Computed values

Compound, Symmetry, Case, Theory, Remark, Result
Al2Cr3ZrC2, "P3m1, no. 156", -, PBEsol+DMFT, -, highest long-lived on-site d-electron moment in the paramagnetic (PM) phase 0.538 μB; largest unscreened (instantaneous) d-shell local moment 1.993 μB; quasiparticle mass renormalization 1.395
CoGaF6, "R-3, no. 148", at 5 GPa, PBEsol+DMFT, -, highest long-lived on-site d-electron moment in the paramagnetic (PM) phase 3.812 μB; largest unscreened (instantaneous) d-shell local moment 3.834 μB
NiLaSb2, "P4/nmm, no. 129", -, PBEsol+DMFT, -, highest long-lived on-site d-electron moment in the paramagnetic (PM) phase 0.079 μB; largest unscreened (instantaneous) d-shell local moment 0.956 μB; quasiparticle mass renormalization 1.199
GaMn5, "Cmmm, no. 65", -0.5% (001) biaxial strain, PBEsol+DMFT, -, highest long-lived on-site d-electron moment in the paramagnetic (PM) phase 2.731 μB; largest unscreened (instantaneous) d-shell local moment 3.090 μB
Ir6Mn3CrNb2, "C2/m, no. 12", -, PBEsol+DMFT, -, highest long-lived on-site d-electron moment in the paramagnetic (PM) phase 1.822 μB; largest unscreened (instantaneous) d-shell local moment 2.621 μB; quasiparticle mass renormalization 3.141
Al6Ti, "C2/m, no. 12", -, PBEsol+DMFT, -, highest long-lived on-site d-electron moment in the paramagnetic (PM) phase 0.360 μB; largest unscreened (instantaneous) d-shell local moment 1.687 μB; quasiparticle mass renormalization 1.153
MoWTe4, "Cmm2, no. 35", -, PBEsol+DMFT, -, highest long-lived on-site d-electron moment in the paramagnetic (PM) phase 0.045 μB; largest unscreened (instantaneous) d-shell local moment 1.783 μB
MoTaN2, "Pmma, no. 51", -, PBEsol+DMFT, -, highest long-lived on-site d-electron moment in the paramagnetic (PM) phase 0.133 μB; largest unscreened (instantaneous) d-shell local moment 1.688 μB; quasiparticle mass renormalization 1.117
AuRu2Co, "P4/mmm, no. 123", -, PBEsol+DMFT, -, highest long-lived on-site d-electron moment in the paramagnetic (PM) phase 0.580 μB; largest unscreened (instantaneous) d-shell local moment 1.598 μB; quasiparticle mass renormalization 1.629
Ir2Nb3Zr3, "Pmm2, no. 25", -, PBEsol+DMFT, -, highest long-lived on-site d-electron moment in the paramagnetic (PM) phase 0.062 μB; largest unscreened (instantaneous) d-shell local moment 1.741 μB; quasiparticle mass renormalization 1.050
Nb2Mn, P-3m1, -, PBEsol+DMFT, -, highest long-lived on-site d-electron moment in the paramagnetic (PM) phase 0.327 μB; largest unscreened (instantaneous) d-shell local moment 2.049 μB; quasiparticle mass renormalization 1.294
RuMnSi2, "P21, no. 4", -, PBEsol+DMFT, -, highest long-lived on-site d-electron moment in the paramagnetic (PM) phase 0.749 μB; largest unscreened (instantaneous) d-shell local moment 1.988 μB; quasiparticle mass renormalization 1.695
MnCrVGe, "F-43m, no. 216", -, PBEsol+DMFT, -, highest long-lived on-site d-electron moment in the paramagnetic (PM) phase 0.726 μB; largest unscreened (instantaneous) d-shell local moment 2.085 μB; quasiparticle mass renormalization 1.718
InCdCrBr6, P312, -, PBEsol+DMFT, -, highest long-lived on-site d-electron moment in the paramagnetic (PM) phase 3.176 μB; largest unscreened (instantaneous) d-shell local moment 3.350 μB
AgHg2RhMg4, "R-3m, no. 166", -, PBEsol+DMFT, -, highest long-lived on-site d-electron moment in the paramagnetic (PM) phase 0.054 μB; largest unscreened (instantaneous) d-shell local moment 0.928 μB; quasiparticle mass renormalization 1.041
Ni5TiAs, "P4/mmm, no. 123", -, PBEsol+DMFT, -, highest long-lived on-site d-electron moment in the paramagnetic (PM) phase 0.041 μB; largest unscreened (instantaneous) d-shell local moment 1.601 μB; quasiparticle mass renormalization 1.303
Zr2ZnFeO6, "R3, no. 146", -, PBEsol+DMFT, -, highest long-lived on-site d-electron moment in the paramagnetic (PM) phase 3.855 μB; largest unscreened (instantaneous) d-shell local moment 3.878 μB
CuAg4Co3, "P2/m, no. 10", +0.5% (001) biaxial strain, PBEsol+DMFT, -, highest long-lived on-site d-electron moment in the paramagnetic (PM) phase 1.539 μB; largest unscreened (instantaneous) d-shell local moment 1.820 μB; quasiparticle mass renormalization 6.550
Al4FeMn3, "P4/mmm, no. 123", under uniaxial strain of -3% in the [001] direction, PBEsol+DMFT, -, highest long-lived on-site d-electron moment in the paramagnetic (PM) phase 2.117 μB; largest unscreened (instantaneous) d-shell local moment 2.655 μB
Al3Ni2Cr, "P4/mmm, no. 123", +1% (001) biaxial strain, PBEsol+DMFT, not the ground state, highest long-lived on-site d-electron moment in the paramagnetic (PM) phase 2.519 μB; largest unscreened (instantaneous) d-shell local moment 3.034 μB
VZr2S4Se2, "P3m1, no. 156", at 6 GPa, PBEsol+DMFT, -, highest long-lived on-site d-electron moment in the paramagnetic (PM) phase 0.580 μB; largest unscreened (instantaneous) d-shell local moment 1.886 μB; quasiparticle mass renormalization 1.471
Rb2LiCrI6, P-3m1, -, PBEsol+DMFT, -, highest long-lived on-site d-electron moment in the paramagnetic (PM) phase 3.373 μB; largest unscreened (instantaneous) d-shell local moment 3.554 μB
CrGa2As2, Ibam, on the lattice of CrGa2Sb2, PBEsol+DMFT, -, highest long-lived on-site d-electron moment in the paramagnetic (PM) phase 2.556 μB; largest unscreened (instantaneous) d-shell local moment 3.047 μB
PtPd4Mn, "C2/m, no. 12", "(001) biaxial strain, ε∥ = +3%, ε⊥ = 0", PBEsol+DMFT, -, highest long-lived on-site d-electron moment in the paramagnetic (PM) phase 4.156 μB; largest unscreened (instantaneous) d-shell local moment 4.227 μB
MgMn2Rh3, P4/mmm, -, PBEsol+DMFT, -, highest long-lived on-site d-electron moment in the paramagnetic (PM) phase 3.805 μB; largest unscreened (instantaneous) d-shell local moment 3.936 μB
TiSnTe4, "P2/m, no. 10", -, PBEsol+DMFT, -, highest long-lived on-site d-electron moment in the paramagnetic (PM) phase 0.092 μB; largest unscreened (instantaneous) d-shell local moment 1.527 μB; quasiparticle mass renormalization 1.052
WNbCr2N4, "P3m1, no. 156", -, PBEsol+DMFT, -, highest long-lived on-site d-electron moment in the paramagnetic (PM) phase 0.573 μB; largest unscreened (instantaneous) d-shell local moment 2.018 μB; quasiparticle mass renormalization 1.330
NiBaSe2O8, "R-3, no. 148", -, PBEsol+DMFT, -, highest long-lived on-site d-electron moment in the paramagnetic (PM) phase 1.866 μB; largest unscreened (instantaneous) d-shell local moment 1.905 μB
HfZrTi2V2Ru2, P-4m2, -, PBEsol+DMFT, -, highest long-lived on-site d-electron moment in the paramagnetic (PM) phase 2.194 μB; largest unscreened (instantaneous) d-shell local moment 2.696 μB
Sn2NbSe2Te4, P3m1, -, PBEsol+DMFT, -, highest long-lived on-site d-electron moment in the paramagnetic (PM) phase 0.278 μB; largest unscreened (instantaneous) d-shell local moment 1.791 μB; quasiparticle mass renormalization 1.128
austenite (Fe), -, under uniaxial strain of -1% in the [110] direction, PBEsol+DMFT, -, highest long-lived on-site d-electron moment in the paramagnetic (PM) phase 1.804 μB; largest unscreened (instantaneous) d-shell local moment 2.410 μB; quasiparticle mass renormalization 4.530
CuSnCd2S4, "Imm2, no. 44", -, PBEsol+DMFT, -, highest long-lived on-site d-electron moment in the paramagnetic (PM) phase 0.009 μB; largest unscreened (instantaneous) d-shell local moment 0.316 μB; quasiparticle mass renormalization 1.001